DFT results

At the DFT-r2SCAN level, titanium-doped R3m InGaZnO4 with a dopant concentration of 3.1×10²¹ cm⁻³ (25% of the zinc sites) (crystal with Ga and Zn in separate layers, periodic array of neutral dopants, at the undoped r2SCAN lattice, site symmetry m, no spin-orbit coupling) (remark: not checked against measurements; another form is close in energy, and other methods may prefer it; the valence band edge is ill-defined) shows a doping-induced energy shift of the lowest VBM sublevel, majority spin of -2.058 eV, a spectral wt. (lowest VB-edge sublevel, maj. spin) of 8 %, a dopant-induced shift ΔE of the second-lowest sublevel of the majority-spin valence-band edge of -1.013 eV, a host VBM character of the second-lowest VBM-derived majority-spin level of 15 %, a majority-spin shift on doping of the third-lowest sublevel of the split valence band edge of -0.848 eV and a spectral weight of the third-lowest level into which the valence band edge splits, majority spin of 10 %.